Calculated properties

When C26H32N8O6S2 (P-1, No. 2) is calculated with r2SCAN+rVV10, the ΔHf is -0.20 eV per atom. When Pr3Ru2Ge2 (Pbcm) is calculated with DFT-r2SCAN, the V/N is 22.6 Å3/atom. When Al8Cu4Th (I4/mmm, No. 139) is calculated with DFT-r2SCAN, the hyperbolic bandwidth is 0.00 eV and the average interband ε₂ between 800 and 2500 nm is 70. When MgBa2 (P4/mmm, No. 123) is calculated with DFT-r2SCAN, the spectral position of the reflectivity minimum is 410 nm and the reflectance at the dip minimum is 48 %. We ran DFT-r2SCAN on Cu2Pd3Mn (P-3m1, No. 164) and found that its log-log slope of magnetic moment versus volume is 0.14 and its bulk modulus is 161 GPa. When Ag14AlSi (Amm2) is calculated with DFT-r2SCAN, the per-atom electron population of the occupied Ag(4d) states is 9.9, the Ag 4d-band center vs. EF (occupied states) is -4.91 eV, the per-atom electron population of the occupied Al(3p) states is 2.6, the Al 3p-band center vs. EF (occupied states) is -3.76 eV, the per-atom electron population of the occupied Si(3p) states is 3.1 and the Si 3p-band center vs. EF (occupied states) is -3.63 eV. When RuMgSc2C (P4/mmm, No. 123) is calculated with DFT-r2SCAN (remark: metallic, and in good metals electrons carry most of the heat), the Pugh's ratio B/G is 1.58, the P-wave velocity VP is 7.16 km s⁻¹, the shear-wave speed cs is 4.19 km s⁻¹, the average acoustic velocity is 4.65 km s⁻¹, the Debye temperature θD is 541 K and the κL,min is 1.3 W m-1 K-1. When NiSn3(PO4)4 (Pm) is calculated with r2SCAN+U, the ΔHf is -2.10 eV per atom. When PtMn2Cr (I4/mmm, No. 139) is calculated with DFT-r2SCAN, the total magnetic moment per atom is 1.12 Bohr magnetons per atom. We ran DFT-r2SCAN on YScPt4Ga2 (P-6m2) and found that its elastic modulus c11 is 224 GPa, its elastic modulus c12 is 143 GPa, its elastic modulus c13 is 105 GPa, its elastic modulus c33 is 209 GPa and its elastic modulus c44 is 49.5 GPa. When Sc2Mg2Zn (I4/mmm) is calculated with DFT-r2SCAN, the small-sphere absorption in water over the 400–700 nm range is 22 μm²/μm³ and the small-sphere absorption in water over the 700–1350 nm range is 4.4 μm²/μm³. We ran DFT-r2SCAN on Zn5Cu (Amm2, No. 38) and found that its B0 is 107 GPa.